Simulation summary

When an O atom (bonded to 1 In, 1 Ga and 2 Zn; 2.99 Å from the defect) at interstitial H (charge -1; as a hydroxyl; nearest metals Zn at 2.5 Å, Zn at 2.5 Å, Zn at 2.7 Å, Zn at 3.2 Å and Zn at 3.6 Å) in low-density a-InGaZnO4 model with ρ = 5.53 g·cm⁻³ is calculated with HSE06 on r²SCAN geometries (remark: such values missed their lab check; a learned potential made the glass; it may ionize in a larger cell; metals trap two of the electrons, and in HSE06 such forms are almost never as stable as charge +1; includes a lasting rearrangement of the glass), the electric quadrupole coupling constant C_Q of the O-17 nucleus is -2.67 MHz.